Simulation summary

AlY4TeSe2 in #10 by r2SCAN+rVV10 → 5p orbital population per Te atom (occupied states) 4.5, occupied Te 5p band center relative to the Fermi level -4.28 eV, 4p orbital population per Se atom (occupied states) 4.6, occupied Se 4p band center relative to the Fermi level -4.85 eV
AuPt2PdSc4 in #166 by DFT-r2SCAN → 5d orbital population per Au atom (occupied states) 9.6, occupied Au 5d band center relative to the Fermi level -5.44 eV
PtPd2Sb in #216 by DFT-r2SCAN → 5p orbital population per Sb atom (occupied states) 3.2, occupied Sb 5p band center relative to the Fermi level -4.88 eV
AgRhY in #194 by DFT-r2SCAN → 4d orbital population per Y atom (occupied states) 2.0, occupied Y 4d band center relative to the Fermi level -2.52 eV, 4d orbital population per Rh atom (occupied states) 8.6, occupied Rh 4d band center relative to the Fermi level -2.00 eV, 4d orbital population per Ag atom (occupied states) 9.8, occupied Ag 4d band center relative to the Fermi level -5.05 eV
Ca6K2Si4O15 in #13 by DFT-r2SCAN → 3p orbital population per K atom (occupied states) 6.0, normalized first moment of the occupied K 3p projected density of states about the VBM -11.48 eV, 3p orbital population per Si atom (occupied states) 0.9, normalized first moment of the occupied Si 3p projected density of states about the VBM -3.40 eV, 2p orbital population per O atom (occupied states) 5.3, normalized first moment of the occupied O 2p projected density of states about the VBM -1.88 eV
C12HNF10 in #5 by r2SCAN+rVV10 → 2p orbital population per C atom (occupied states) 2.2, normalized first moment of the occupied C 2p projected density of states about the VBM -6.25 eV, 1s orbital population per H atom (occupied states) 0.4, normalized first moment of the occupied H 1s projected density of states about the VBM -8.42 eV, 2p orbital population per N atom (occupied states) 3.5, normalized first moment of the occupied N 2p projected density of states about the VBM -6.02 eV
Pu4NaCl10 in #87 by r2SCAN+U → 6d orbital population per Pu atom (occupied states) 1.0, occupied Pu 6d band center relative to the Fermi level -6.07 eV, 5f orbital population per Pu atom (occupied states) 5.8, occupied Pu 5f band center relative to the Fermi level -0.89 eV, 3p orbital population per Cl atom (occupied states) 5.4, occupied Cl 3p band center relative to the Fermi level -5.58 eV
ThSiH in #63 by DFT-r2SCAN → 1s orbital population per H atom (occupied states) 1.0, occupied H 1s band center relative to the Fermi level -5.38 eV
rhombohedral Al4C3 in R-3m by DFT-r2SCAN → 3p orbital population per Al atom (occupied states) 1.5, 2p orbital population per C atom (occupied states) 3.9, normalized first moment of the occupied C 2p projected density of states about the VBM -2.95 eV
Sc3TeS in P21/m by DFT-r2SCAN → 3p orbital population per S atom (occupied states) 4.7, occupied S 3p band center relative to the Fermi level -5.75 eV
La2IrZn2 in C2/m by DFT-r2SCAN → 5d orbital population per La atom (occupied states) 2.4, occupied La 5d band center relative to the Fermi level -2.14 eV, 4f orbital population per La atom (occupied states) 0.2, occupied La 4f band center relative to the Fermi level -1.83 eV, 5d orbital population per Ir atom (occupied states) 8.2, occupied Ir 5d band center relative to the Fermi level -2.59 eV
PdCaSr3 in #8 by DFT-r2SCAN → 4d orbital population per Pd atom (occupied states) 9.7, occupied Pd 4d band center relative to the Fermi level -2.86 eV